PaDy₃Cs₃S₈ (R3̄m) by r2SCAN+rVV10 (remark: 4f levels left out) => computed minimum vertical gap between the valence and conduction bands 0.42 eV, computed E_gap with SO coupling 0.34 eV